Calculated properties

## an O vacancy with added 2 H near the interface of amorphous HfO2 on amorphous SiO2 (model 2), 0.3 Å into the amorphous HfO2 from interface 1
HISS results
remark: one site in one model; the passivant doesn't stay bonded at the defect; includes a wider rearrangement of the stack; an unsure charge correction; its depth differs with its charge; the same calculation in HSE06 missed its lab check
thermodynamic transition level ε(+4/+2) relative to the valence band maximum of amorphous HfO2: 3.28 eV

## oxygen interstitial close to the amorphous HfO2/amorphous Al2O3 interface, 5.5 Å into the amorphous Al2O3 from interface 1, bonded to 1 Al + 1 O at charge +1, bonded to 3 Al at charge -2
HISS results
remark: one site in one model; a metastable level in HSE06; the same calculation in HSE06 missed its lab check
thermodynamic transition level ε(0/-1) relative to the valence band maximum of amorphous HfO2: 2.33 eV